DFT results

clean Ge(100)-p(2×2) with buckled dimers, Zr atom (in C6H18N3Zr; bonded to 3 N, and to 2 Ge of the surface) of the adsorbed product of the step Zr(NMe2)4 → Zr(NMe2)3* + NMe2*, areal coverage of 0.78 per square nanometer by PBEsol ΔSCF on r2SCAN+rVV10 geometries (remark: not checked against measurements; the product may have lower forms; less sure, as electrons probably drifted into a level that the hole pulls down; less sure for a transition metal in a compound) → zirconium 3d5/2 core-level binding energy shift relative to Zr with 4 N neighbours in gaseous Zr(NMe2)4 0.12 eV
rhodium aluminide (RhAl) in Pm$\bar{3}$m, vacancy-mediated silicon diffusion, initial configuration Si on Rh site plus V(Rh), ground-state pair has Si shifted to the Al site by DFT-r2SCAN → Bader charge on Si at the saddle point 1.01 e, Si magnetic moment at the saddle point 0 Bohr magnetons, relaxation volume ΔV$_{rel}$ at the transition state 6.8 Å³, minimum Si-Rh distance at the transition state 2.16 Å, minimum Si-Al distance at the transition state 2.63 Å
HfO$_2$ with the monoclinic P21/c structure, Pr acceptors on 6.25% of the cation sublattice, O-site vacancies (1.56%) providing charge compensation, relaxed lattice parameters and positions (zero stress), one Hf$_{30}$Pr$_2$O$_{63}$ SQS, no configurational averaging by DFT-PBEsol (remark: not checked against measurements) → E − E_Pca2_1 -35.9 meV per formula unit
Cl on Se's site beside Cl on Se's site across the layer in free-standing monolayer 2H-WSe2 by r2SCAN+rVV10 + SOC (remark: such values missed their lab check) → E(0/-1) - E$_{VBM}$ 1.37 eV, E$_{CBM}$ - E(0/-1) 0.04 eV, (0/-1) transition level referenced to vacuum -3.72 eV